Cd3ZnSSe3 (Pm), neutral S_Se center (site 3 of 3), 32-atom cell, μ_i = μ_i(pure element) | PBEsol | ΔE_f -0.22 eV
tetragonal Na3SbS4 (P-421c), neutral Sb vacancy, 32-atom cell, from the pure elements | PBEsol | ΔE_f 5.62 eV
Zr4NiCu (P4/mcc), neutral Va_Cu center, 24-atom cell, μ_i = μ_i(pure element) | PBEsol | ΔE_f 1.29 eV
Ca3Mg2Al (Cmmm), neutral Va_Ca center (next to 3 Al, 6 Ca and 5 Mg), 36-atom cell, μ_i = μ_i(pure element) | PBEsol (remark: doubtful) | ΔE_f 1.40 eV